Computed values

| crystal | symmetry | case | theory | result |
|---|---|---|---|---|
| Hg₄SeTe₃ | #156 | - | Stillinger-Weber (force field) | lowest optical phonon at the zone centre (negative if imaginary) 26.50 cm⁻¹ |
| NaTl-type LiCd | Fd-3m | - | DFT-LDA | lowest optical phonon at the zone centre (negative if imaginary) 142.3 cm⁻¹ |
| γ-Ge3N4 | Fd-3m | - | GGA-PBEsol | lowest optical phonon at the zone centre (negative if imaginary) 149.0 cm⁻¹; mean electronic relative permittivity 6.935 |
| Nb₂WRuO₈ | #35 | - | PET-OMat-S (machine-learned potential) | lowest optical phonon at the zone centre (negative if imaginary) 114.2 cm⁻¹ |
| HgPbSTe | #160 | - | DFT-LDA | lowest optical phonon at the zone centre (negative if imaginary) 64.69 cm⁻¹ |
| Zr₂SiGe | #47 | - | GGA-PBE | lowest optical phonon at the zone centre (negative if imaginary) 86.61 cm⁻¹ |
| InGa₃O₆ | #146 | uniaxial strain ∥ [0001]: +2.4% | GGA-PBE | lowest optical phonon at the zone centre (negative if imaginary) 125.4 cm⁻¹ |
| Si3Sn | Cm | - | GGA-PBEsol | lowest optical phonon at the zone centre (negative if imaginary) 82.06 cm⁻¹ |
| Sr₂BiNbO₆ | #123 | - | MACE-MPA-0 (machine-learned potential) | lowest optical phonon at the zone centre (negative if imaginary) -245.3 cm⁻¹ |
| Si | - | sheet | GGA-PBEsol | lowest optical phonon at the zone centre (negative if imaginary) -125.9 cm⁻¹ |
| WTaSi2 | P-6m2 | - | GGA-PBEsol | lowest optical phonon at the zone centre (negative if imaginary) 128.6 cm⁻¹ |
| TaP | #109 | [100], [001] shear strain component = +3.38% | r²SCAN | lowest optical phonon at the zone centre (negative if imaginary) 141.0 cm⁻¹ |